First-principles data

MgCd3S4 [P-43m, no. 215] by r2SCAN meta-GGA => static permittivity 8
Al2Ga2S5Se [C2, no. 5] by DFT (PBEsol) => static permittivity 22
Mg2AgInSe4 [I-42m, no. 121], +0.75% biaxial strain in the (100) plane by DFT (PBEsol) (remark: doubtful) => static permittivity 9
Ag2SnCl6 [R-3] by DFT (PBEsol) => static permittivity 6